DFT results

WSi2 (101) [I4/mmm] on As2Se3 (010) [P2_1/c] by r2SCAN+rVV10 => smallest cross-interface atomic separation 2.24 Å, interfacial dipole energy 0.505 eV
NbAs (101) [I4_1md] on GaSb (110) [F-43m] by r2SCAN+rVV10 => smallest cross-interface atomic separation 2.56 Å, interfacial dipole energy 0.329 eV